Simulation summary

rhombohedral Sc8VN6 (R-3) by r2SCAN+rVV10 -> highest magnetic moment on any atom 1.49 Bohr magnetons, magnetization 0.00 T, magnitude of the spin polarization at the Fermi level 0.00 %, ferromagnetic stabilization energy relative to the lowest competing magnetic order -19 meV per magnetic atom
tetragonal Ti2PtAl (I4/mmm) by DFT-r2SCAN -> highest magnetic moment on any atom 0.88 Bohr magnetons, magnetization 0.00 T, magnitude of the spin polarization at the Fermi level 0.00 %, ferromagnetic stabilization energy relative to the lowest competing magnetic order -34 meV per magnetic atom